LiAlSCl2 (Cc)
functional: r²SCAN
volume per atom: 23.4 Å^3/atom

Rb₂LaSbSe₄ (Cm, No. 8)
functional: r2SCAN+rVV10
volume per atom: 32.2 Å^3/atom

ordered Ga₀.₂₅Al₀.₇₅S (P3m1, No. 156)
functional: a learned potential, on a structure that the potential relaxed and DFT didn't
volume after relaxation with a machine-learning interatomic potential instead of DFT: 21.55 Å^3/atom
MLFF formation energy E_form of the MLFF-optimised structure without DFT re-optimisation: -1.014 eV/atom
machine-learned force field energy above the hull of competing phases (MLFF-optimised geometry, not optimised by DFT): 88 meV per atom

YMnGa (Amm2, No. 38)
functional: r²SCAN
volume per atom: 20.5 Å^3/atom

AuSnF₈ (Cc, No. 9)
functional: r²SCAN
theoretical minimum direct band gap: 0.90 eV

BeB₂ (Cmcm, No. 63)
functional: PBE
volumetric mass density: 2.21 g/cm^3
cohesive energy of the solid: 5.51 eV/atom
density of states at the Fermi level: 0.08 per eV per atom
experiment: BeB2 (phase not stated): density = 2.42 g/cm³ (theoretical density)

K₂RuVO₆ (I4mm, No. 107)
functional: a learned potential, which relaxed it where DFT didn't
average atomic volume at the MLIP-relaxed geometry: 11.96 Å^3/atom
formation energy (MLIP relaxation, no DFT): -1.757 eV/atom
energy relative to competing phases after MLIP-only relaxation: 130 meV per atom

Pr₈Si₄O₁₇N₂ (P1, No. 1)
functional: r²SCAN
remark: 4f levels left out
theoretical minimum direct band gap: 2.43 eV

BaSrBi (I4/mmm, No. 139)
functional: r2SCAN+rVV10
magnetic moment: 0.00 μB per atom

Li₅InTe₄ (I4̄2m, No. 121)
functional: HSEsol
theoretical energy band gap: 2.27 eV

SrBeCm2O5 (C2)
functional: r²SCAN
volumetric mass density: 9.76 g/cm^3
energy relative to competing phases: 37 meV per atom
cohesive energy of the solid: 6.28 eV/atom

HfCr₆Be₆ (Immm, No. 71)
functional: r²SCAN
heat of formation: -0.01 eV/atom

ThIrGa (P6̄2m, No. 189)
functional: r²SCAN
K_0: 141 GPa

ScAuAl (P6̄2c, No. 190)
functional: r²SCAN
magnetic moment: 0.00 μB per atom

Nb2BC (Cmcm)
functional: r²SCAN
magnetic moment: 0.00 μB per atom

AlSeCl (Pnma, No. 62)
functional: r2SCAN+rVV10
magnetic moment: 0.00 μB per atom

BaGe2S5 (Cm)
functional: HSE06
theoretical energy band gap: 2.62 eV

Li8SiAs (P-3m1)
functional: PBE
magnetic moment: 0.00 μB per atom

Cs₂HfTe₂Se (C222₁, No. 20)
functional: HSE06
theoretical minimum direct band gap: 2.03 eV

S₂O₃Cl₄ (P1̄, No. 2)
functional: r2SCAN+D4
volume per atom: 21.2 Å^3/atom

TlLuSe₂ (P6₃/mmc, No. 194)
functional: HSE06
theoretical energy band gap: 1.36 eV

LiCuS (Pnma, No. 62)
functional: r2SCANh
heat of formation: -0.90 eV/atom

TiCl2 (R-3m)
functional: HSE06+D3
theoretical minimum direct band gap: 2.62 eV
volumetric mass density: 3.03 g/cm^3
experiment: TiCl2 (P-3m1): density = 3.13 g/cm³ (298 K)

LiOH·3H₂O (P2₁/m, No. 11)
functional: r2SCAN+D4
volumetric mass density: 1.64 g/cm^3
energy relative to competing phases: 10 meV per atom